At the transition-state theory on optB88-vdW//r2SCAN+rVV10 (no better than guessing on published processes) level, the initial uptake of tricarbonyl(trimethylenemethane)ruthenium after the inhibitor bis(dimethylamino)dimethylsilane (100 Pa; a full layer wherever it stays) on bare C54-TiSi2(001) versus methylated amorphous SiO2 (a model of SiOCH), with 2.8 Si-CH3 and 1.4 OH per nm² (under 10 Pa of precursor) (remark: r2SCAN+rVV10 missed its lab check on sticking probabilities; first steps on ideal surfaces, not a film's selectivity; one patch of a glass that a learned potential made; the limits are for a further step that takes 1 s or no time; the slab has a lower form; the slab may have a lower form; this approach missed its lab check on selectivity; uptake on SiOCH may be too high; uptake on TiSi2(001) may be too high) shows a lower limit of log10 of the uptake rate on TiSi2(001) over that on SiOCH (150 °C) of -18.1, a lower limit of log10 of the uptake rate on TiSi2(001) over that on SiOCH (250 °C) of 14.8, a lower limit of log10 of the uptake rate on TiSi2(001) over that on SiOCH (350 °C) of 13.1, a upper limit of log10 of the uptake rate on TiSi2(001) over that on SiOCH (150 °C) of -15.8, a upper limit of log10 of the uptake rate on TiSi2(001) over that on SiOCH (250 °C) of 16.7 and a upper limit of log10 of the uptake rate on TiSi2(001) over that on SiOCH (350 °C) of 14.7.